Computed values

[PBE0-D3(BJ)//ωB97X-D3(BJ)] gas-phase dissociation GeMe2(CF3) → GeMe2 + CF3 (remark: not checked against measurements; a structure keeps a stray imaginary mode): BDE(0 K) = 2.10 eV
[PBE0-D3(BJ)//ωB97X-D3(BJ)] gas-phase dissociation BMe2(NEtMe) → BMe(NEtMe) + CH3 (remark: not checked against measurements): BDE(0 K) = 4.20 eV
[B2GP-PLYP-D3(BJ)//ωB97X-D3(BJ)] gas-phase SiF2(NH2)2 fragmenting into SiF(NH2)2 and atomic fluorine (remark: not checked against measurements): BDE(0 K) = 7.01 eV
[ωB97M-V//ωB97X-D3(BJ)] the gas-phase dissociation ZrFCl → ZrCl + F (remark: not checked against measurements; a ground state's spin is unsure): BDE(0 K) = 6.83 eV